Computed values

Calculations on an intermediate in the gas-phase formation of WH(O)2Cl and BH2Cl from WO2Cl2 and BH3 via ligand exchange (singlet, whose only reacting bonds are the old W-Cl and the new W-H, off the path) with PW6B95-D3(BJ)//ωB97X-D3(BJ) (remark: not checked against measurements) yield an enthalpy relative to the separated reactants at 298 K of -100.5 kJ mol⁻¹.
Calculations on the reaction C-H* + RuO4 → C-(RuO4·H)* at a full inhibitor layer of butanoic acid (bound by nPrCOOH + OH* → C4H7O2* + H2O; 0.7 per nm²) on methyl-functionalized amorphous SiO2 (model of SiOCH) with 2.8 Si-CH3/nm² and 1.4 OH/nm² (lateral cell area: 1.45 nm²) with ωB97M-V//r2SCAN+rVV10 (remark: not checked against measurements; one patch of a glass that a learned potential made; the slab may have a lower form) yield a reaction energy from the separated reactants to the adsorbed products of -2.12 eV.
Calculations on an O atom (bonded to 2 Ga and 1 Zn; 2.57 Å from the defect) at interstitial H (charge -1; as a hydroxyl; nearest metals Zn at 2.3 Å, Zn at 2.5 Å, Ga at 2.6 Å, Zn at 2.6 Å and Ga at 2.7 Å) in InGaZnO4 in the amorphous phase with HSE06 on r2SCAN geometries (remark: such values missed their lab check; a learned potential made the glass; metals trap two of the electrons, and in HSE06 such forms are almost never as stable as charge +1) yield a nuclear quadrupole coupling constant C_Q of ¹⁷O of 5.06 MHz.
Calculations on the metathesis reaction NbF5(g) + SiH3N(CH3)2(g) → Nb(N(CH3)2)F4(g) + SiH3F(g) with PBE0-D3(BJ)//ωB97X-D3(BJ) (remark: not checked against measurements) yield a ΔH_rxn at 298 K of -35.7 kJ mol⁻¹.